First-principles data

[HSE06 on r²SCAN geometries] non-crystalline InGaZnO4, Zn atom (bonded to 4 O; 2.56 Å from the defect) at interstitial H (charge +1; as a hydroxyl; nearest metals Zn at 2.3 Å, Zn at 2.6 Å, Zn at 2.6 Å, Zn at 2.7 Å and Ga at 2.8 Å) (remark: such values missed their lab check; a learned potential made the glass): ⁶⁷Zn C_Q = 27.1 MHz